We ran DFT-r2SCAN on Ti3Ni4Bi2Sb2 in I-42m and found that its mean Bader basin volume (Ti) is 11.1 Å³, its mean Bader basin volume (Ni) is 16.3 Å³, its mean Bader basin volume (Bi) is 29.1 Å³ and its mean Bader basin volume (Sb) is 25.8 Å³.
We ran DFT-r2SCAN on Ag4SeF in P21/m and found that its mean Bader basin volume (Ag) is 18.6 Å³, its mean Bader basin volume (Se) is 26.1 Å³ and its mean Bader basin volume (F) is 13.8 Å³.
We ran DFT-r2SCAN on Mg2UO2(PO4)2 in C2/m and found that its mean Bader basin volume (Mg) is 4.8 Å³, its mean Bader basin volume (U) is 14.6 Å³, its mean Bader basin volume (P) is 2.8 Å³ and its mean Bader basin volume (O) is 16.1 Å³.
We ran r2SCAN+U on Cu2PdO4 in C2/m and found that its mean Bader basin volume (Cu) is 9.8 Å³, its mean Bader basin volume (Pd) is 11.3 Å³ and its mean Bader basin volume (O) is 11.1 Å³.
When FeCo5Pt6 in Immm is calculated with DFT-r2SCAN, the mean Bader basin volume (Fe) is 9.7 Å³, the mean Bader basin volume (Co) is 10.1 Å³ and the mean Bader basin volume (Pt) is 16.9 Å³.
We ran r2SCAN+U on CaCu2F6 in C2/m and found that its mean Bader basin volume (Ca) is 11.9 Å³, its mean Bader basin volume (Cu) is 9.3 Å³ and its mean Bader basin volume (F) is 15.0 Å³.
We ran DFT-r2SCAN on MgAu3Zn3 in R-3 and found that its mean Bader basin volume (Mg) is 6.1 Å³, its mean Bader basin volume (Au) is 23.7 Å³ and its mean Bader basin volume (Zn) is 14.5 Å³.
When (NH4)2Fe(C2O4)Cl3·2H2O in P21/m is calculated with r2SCAN+U+rVV10, the mean Bader basin volume (N) is 16.2 Å³, the mean Bader basin volume (H) is 2.5 Å³, the mean Bader basin volume (Fe) is 8.4 Å³, the mean Bader basin volume (C) is 5.2 Å³, the mean Bader basin volume (O) is 17.1 Å³ and the mean Bader basin volume (Cl) is 32.2 Å³.
When MgZn2Al in P4/mmm is calculated with DFT-r2SCAN, the mean Bader basin volume (Mg) is 5.8 Å³, the mean Bader basin volume (Zn) is 20.4 Å³ and the mean Bader basin volume (Al) is 18.3 Å³.
When Pt2CuSn in P4/mmm is calculated with DFT-r2SCAN, the mean Bader basin volume (Pt) is 18.4 Å³, the mean Bader basin volume (Cu) is 11.1 Å³ and the mean Bader basin volume (Sn) is 14.4 Å³.
When CaMg2Au4Al in R-3m is calculated with DFT-r2SCAN, the mean Bader basin volume (Ca) is 13.8 Å³, the mean Bader basin volume (Mg) is 6.2 Å³, the mean Bader basin volume (Au) is 30.0 Å³ and the mean Bader basin volume (Al) is 7.6 Å³.
When RbSrMgI5 in C2/c is calculated with r2SCAN+rVV10, the mean Bader basin volume (Rb) is 31.9 Å³, the mean Bader basin volume (Sr) is 20.6 Å³, the mean Bader basin volume (Mg) is 7.2 Å³ and the mean Bader basin volume (I) is 60.2 Å³.